Calculated properties

compound	system	theory	remark	mean ICOHP before surface modification of the Si–Ni and Si–Si backbonds that stay unbroken (surface Si that binds 1 of the added Cl atoms) [eV]	average ICOHP of intact back bonds to Ni and Si after modification, for surface Si bonded to 1 added Cl [eV]
(010)-oriented NiSi (Pnma axes, b shortest) with 3.5 chlorine atoms per square nanometer adsorbed on its previously bare surface	cell area 1.13 nm²	r2SCAN+rVV10	from a provisional projection; the starting surface has a lower form	-2.53	-2.34